Calculated properties

Compound	Symmetry	System	Functional	Conduction-band effective mass [m_0]
Zn3SeTe2	I-4m2	-	PBEsol	0.08
GeF2	Pnma	-0.75% biaxial strain in the (001) plane	PBE+D3(BJ)	1.02
YSc2B3N6	C2, No. 5	-	LDA	0.84
Ca2OCl2	Cmmm, No. 65	-	PBEsol	0.87
Y3ScO6	R3	-	LDA	0.69
calcite-type GaBO3	R-3c	+3% biaxial strain in the (10-10) plane, other dimensions held	LDA	0.54
Ge3Si7	Cm, No. 8	+2% biaxial strain in (100), no Poisson relaxation	LDA	0.25
rhombohedral LaAlO3	-	-	PBE+D3(BJ)	0.98